First-principles data

ScGa2N3 (110) surface (Cmc21), 9.7 Å thick layer
functional: PBEsol
specific surface energy: 1.54 J/m²

La3CoBi (100) surface (I4/mcm), 3.7 Å thick layer
functional: PBEsol
specific surface energy: 0.95 J/m²

Sr5CaO6 (C2/m), (010) surface, 16.1 Å film
functional: r²SCAN+D3(BJ)
specific surface energy: 1.46 J/m²

Rb2AgCl7 (C2/m), (100) surface, 10.0 Å film
functional: rev-vdW-DF2
remark: doubtful: it includes the strain energy of another functional's geometry
specific surface energy: 0.22 J/m²

AuAl (0001) surface (P63/mcm), 9.5 Å thick layer
functional: HSEsol
remark: doubtful: it includes the strain energy of another functional's geometry
specific surface energy: 1.13 J/m²

RbHgBr3 (001) surface (C2/m), 10.2 Å thick layer
functional: LDA
remark: doubtful: it includes the strain energy of another functional's geometry
specific surface energy: 0.12 J/m²

NbPd2 (110) surface (I4/mmm), 7.1 Å thick layer
functional: SCAN+rVV10
remark: doubtful: it includes the strain energy of another functional's geometry
specific surface energy: 2.10 J/m²

MgPb4S2Se3 (11-20) surface (R3m), 6.2 Å thick layer
functional: LDA
remark: doubtful: it includes the strain energy of another functional's geometry
specific surface energy: 0.64 J/m²